Ag₆MoCl₁₂ [R3̄, no. 148] / r²SCAN, with independent particles / film's extinction coefficient k at 248 nm 0.45 / film's refractive index n at 248 nm 2.08